First-principles data

At the r²SCAN+rVV10 level, the band of the Si-O stretch of OH bonded to Si (one mode per cell) at the reacting site after the step O-H* + Hf(NEtMe)4 → O-Hf(NEtMe)3* + HNEtMe on 2×1-reconstructed (100) face of silicon with each row consisting of identically oriented OH–Si–Si–H dimers (1.2 nm² supercell) (remark: not checked against measurements; this method's intensities are noisy on Si and Ge, and weak ones by twofold or more; the product may have lower forms) shows an infrared intensity (per cell, field normal to the surface) of 15 km/mol. According to scalar-relativistic r²SCAN, an isolated system of one neutral yttrium atom and one neutral rhodium atom (lowest state identified, atoms colliding head-on, vs. initial relative kinetic energy) (remark: not checked against measurements) has a distance of closest approach (at 1 eV) of 1.651 Å, a distance of closest approach (at 3 eV) of 1.606 Å, a distance of closest approach (at 10 eV) of 1.499 Å, a distance of closest approach (at 30 eV) of 1.339 Å, a distance of closest approach (at 100 eV) of 1.117 Å and a distance of closest approach (at 300 eV) of 0.905 Å. At the r²SCAN+rVV10 level, one H2 molecule in amorphous-phase Nb2O5 (at rest in the lowest-energy site of one cell, centered 2.59 Å from the nearest atom of the pristine glass, shortest contact H–O 2.38 Å) (remark: a learned potential made the glass) shows a harmonic wavenumber of the guest with the glass held still (highest mode) of 4350 cm-1, a harmonic wavenumber of the guest with the glass held still (2nd highest mode) of 420 cm-1, a harmonic wavenumber of the guest with the glass held still (3rd highest mode) of 340 cm-1, a harmonic wavenumber of the guest with the glass held still (4th highest mode) of 280 cm-1, a harmonic wavenumber of the guest with the glass held still (5th highest mode) of 230 cm-1 and a harmonic wavenumber of the guest with the glass held still (6th highest mode) of 210 cm-1. According to LAK + Boltzmann transport with a constant mean free path, silver subfluoride (Ag2F) (No. 164) (geometry optimized at the r²SCAN level) (remark: the same calculation in r2SCAN missed its lab check; so anisotropic that a polycrystal's value can lie far from the mean) has an apparent carrier density from the size of the mean Hall coefficient at 295 K of 3.21 ×10²² cm⁻³ and a Hall mobility at 295 K per nm of mean free path of 0.821 cm²/(V s). At the RPBE//rev-vdW-DF2 level, the loss of one F atom from adsorbed SiHF to the Mo(110) surface, leaving SiH* and F* (remark: not checked against measurements) shows a reaction energy (each species adsorbed separately) of 0.28 eV. According to r²SCAN+rVV10, the polar Pca2₁ phase of ZrO2 with 12.5 cat.% Sb and compensating vacancies on 3.12% of O sites (at zero stress, single quasirandom Zr28Sb4O62 supercell without domain walls, tensor axes: 1 long axis, 3 along P (P = 0 in fluorite)) (remark: not checked against measurements; uncertain, as one strain is very soft) has a piezoelectric constant d31 of -5.7 pm/V, a piezoelectric constant d32 of -3.6 pm/V, a piezoelectric constant d15 of -17.4 pm/V and a piezoelectric constant d24 of 11.2 pm/V. According to rev-vdW-DF2, the reaction cyclo[C(CH(CH3)2)CHCH2C(CH3)CHCH]* → cymene* + H* on Ru(10-15) (cymene: p-cymene) has a C-H distance in the transition state (breaking bond) of 1.26 Å, a magnitude of the transition state's imaginary frequency (rigid slab) of 132 cm-1, a net Bader charge on the adsorbate in the transition state of -0.22 e and a zero-point correction to the forward barrier of -0.10 eV. At the a collision-limit estimate on ωB97M-V//PBE0-D3(BJ) level, the gas-phase reaction TaMeCl4 → TaMeCl3 + Cl (remark: not checked against measurements) shows a log10 of an upper bound on the high-pressure rate constant in s⁻¹ (200 °C) of -22.7, a log10 of an upper bound on the high-pressure rate constant in s⁻¹ (300 °C) of -15.6 and a log10 of an upper bound on the high-pressure rate constant in s⁻¹ (400 °C) of -10.7.